DFT results

| formula | space group | functional | result |
|---|---|---|---|
| CaCuGaLaO$_5$ | Cm, no. 8 | r2SCAN | maximum local magnetic moment 0.51 μ_B; μ$_{0M}$ 0.00 T; energy gain of the FM state over the most stable alternative spin configuration -92 meV per magnetic atom |
| ordered HfPtSn$_{0.5}$Ge$_{0.5}$ | I-42d, no. 122 | r2SCAN+rVV10 | compression modulus 162 GPa |